Simulation summary

Nb<sub>3</sub>Se [#223] | PET-OMAD-S (machine-learned potential) | bulk modulus B<sub>0</sub> 160 GPa
SrInSnH [#156] | PET-OMAD-S+D3(BJ) (machine-learned potential) | elastic constant C<sub>44</sub> 28.43 GPa | Hill-averaged Poisson ratio 0.271 | longitudinal wave velocity of the polycrystalline aggregate 3.445 km s⁻¹ | isotropic aggregate V<sub>S</sub> 1.931 km s⁻¹ | θ<sub>D</sub> from the mean sound velocity 226.9 K
Ta<sub>4</sub>CuTe<sub>4</sub>Se<sub>4</sub> [#216] | DFT (PBEsol) | electronic DOS in a window of about ±0.4 eV centered on the Fermi energy 0.653 states/eV per atom
BaSi<sub>2</sub> [#191], substitutional tungsten impurity at the silicon site, 1 in every 24 substituted | DFT (r2SCAN) | lattice parameter a 4.134 Å | lattice parameter c 5.158 Å | avg. dopant–NN distance (3 neighbors) 2.386 Å | per-atom volume change ΔV/V<sub>0</sub> 1.869 %
NaGeF2Br [P21/m, monoclinic] | rSCAN | average electron effective mass 0.81 m0
NbRhPt<sub>3</sub> [#63], (001) slab, film 7.7 angstroms in thickness | hybrid DFT (HSE06) (remark: doubtful: it includes the strain energy of another functional's geometry) | surface energy σ 2.5 J m⁻²
Rb2PdI6 [Fm-3m], (111) surface, 6.4 Å film | LAK | E<sub>vac</sub> − E<sub>VBM</sub> 5.8 eV
BiTe2Br4 [P-1], I substituting for Te (site 2 of 2), 1 in 8 | DFT-LDA | net μ<sub>spin</sub> per cell 0.999 μB | largest local magnetic moment (spin contribution) 0.204 μB